DFT results

PET-OMat-S (machine-learned potential) predicts that a neutral In-on-Al antisite (InAl) in ordered In0.75Al0.25N (P3m1) (32 atoms per supercell, pure elements as reference) has a formation energy of 2.2 eV.

DFT (PBEsol) gives a neutral Si-on-Ge antisite (SiGe) (site 1 of 3) in ordered Si0.5Ge1.5N2O (P1) (30 atoms per supercell, pure elements as reference) a formation energy of -2.6 eV.

AM05 predicts that a neutral vacant Bi site (VBi) in BiFe2AlO6 (R3) (40 atoms per supercell, pure elements as reference) (remark: doubtful: it includes the strain energy of another functional's geometry) has a formation energy of 2.5 eV.

MACE-MPA-0 (machine-learned potential) predicts that a neutral vacant Te site (VTe) (site 2 of 6) in ordered MoSe0.5Te1.5 (P3m1) (36 atoms per supercell, pure elements as reference) (remark: doubtful: it includes the strain energy of another functional's geometry) has a formation energy of 2.0 eV.

DFT (PBE) gives a neutral Ge-on-Si antisite (GeSi) in WGeSi (I4mm) (27 atoms per supercell, pure elements as reference) (remark: doubtful: it includes the strain energy of another functional's geometry) a formation energy of 0.8 eV.

r2SCAN meta-GGA gives a neutral As-on-P antisite (AsP) (next to 4 Al) in ordered In0.2Al0.8P0.6As0.4 (R3m) (40 atoms per supercell, pure elements as reference) (remark: doubtful) a formation energy of 0.2 eV.

MACE-MPA-0 (machine-learned potential) gives a neutral Ti-on-Nb antisite (TiNb) in TiNbCo4 (F-43m) (24 atoms per supercell, pure elements as reference) a formation energy of -0.4 eV.

DFT (PBE) gives a neutral vacant Co site (VCo) in rhombohedral lanthanum cobaltite (40 atoms per supercell, pure elements as reference) a formation energy of 1.7 eV.

PET-MAD-S 1.6+D3(BJ) (machine-learned potential) gives a neutral S-on-Sn antisite (SSn) in HfSnS2Se2 (P2/m) (24 atoms per supercell, pure elements as reference) a formation energy of 2.8 eV.

PET-MAD-S 1.6 (machine-learned potential) gives a neutral vacant Mo site (VMo) (site 2 of 2) in Ta2Mo2CN3 (P3m1) (32 atoms per supercell, pure elements as reference) a formation energy of 0.4 eV.

MACE-MPA-0 (machine-learned potential) predicts that a neutral vacant O site (VO) (4-fold site) in ZrNbO4 (P-4m2) (24 atoms per supercell, pure elements as reference) has a formation energy of 4.8 eV.

r2SCAN+D4 predicts that a neutral vacant Zn site (VZn) in CaZnPI (R3m) (28 atoms per supercell, pure elements as reference) (remark: doubtful: it includes the strain energy of another functional's geometry) has a formation energy of 3.0 eV.